Simulation summary

* Cs2TaCl6 (space group P-3m1), lattice fixed to that of Cs2TaBr6: DFT (PBEsol) electronic density of states near the Fermi level (within about 0.2 eV) 1.296 states/eV per atom
* MoCo2Ni (space group P4/mmm): vdW-DF-C09 (remark: doubtful: the average over energy may be far from the value at the Fermi level itself, and can even change the other way) electronic density of states near the Fermi level (within about 0.2 eV) 0.849 states/eV per atom